DFT results

ordered W0.5Mo0.5SSe [P3m1, #156], neutral S-on-W antisite defect, 24-atom supercell
functional: DFT-PBE
total spin moment m_s of the cell: 0.000 μ_B
maximum local spin moment: 0.000 μ_B

AuCr2GaO4 [C2/m], Rh substituting for Cr, under -1% of biaxial strain in the (001) plane (on the ordered crystal's own axes), 25% Rh
functional: hybrid DFT (HSE06)
remark: not the ground state
total spin moment m_s of the cell: 8.629 μ_B
maximum local spin moment: 2.414 μ_B

rutile TiO2 [P42/mnm], neutral Ti vacancy, 24-atom cell
functional: DFT-PBEsol
remark: doubtful: the moment doesn't fit the electron count, so bands are partly filled on this k-mesh
total spin moment m_s of the cell: 3.753 μ_B
maximum local spin moment: 0.665 μ_B

t-zirconium oxide, N-for-O substitution, 1 in every 16 substituted
functional: DFT-PBEsol
total spin moment m_s of the cell: 1 μ_B
maximum local spin moment: 0.225 μ_B

GeSi2N4 [P2_1/m, #11], neutral Si vacancy (site 1 of 2), 28-atom supercell
functional: DFT-PBE
remark: doubtful: the moment doesn't fit the electron count, so bands are partly filled on this k-mesh
total spin moment m_s of the cell: 2.916 μ_B
maximum local spin moment: 0.659 μ_B

ordered AlP0.5As0.5 [Cm, #8], neutral As vacancy, -3.6% biaxial strain in the (11-20) plane (cubic {110}), 36-atom supercell
functional: DFT-PBEsol
remark: doubtful
total spin moment m_s of the cell: 0.060 μ_B
maximum local spin moment: 0.004 μ_B

NaCrSe2 (sodium chromium selenide) [R-3m, #166], I-for-Se substitution, 1 in every 14 substituted
functional: DFT-PBEsol
total spin moment m_s of the cell: 22 μ_B
maximum local spin moment: 2.954 μ_B

ScInAl2N4 [Pm], C substituting for N (next to 3 Al and 1 In), 1 in 16
functional: DFT-PBE
total spin moment m_s of the cell: 1 μ_B
maximum local spin moment: 0.321 μ_B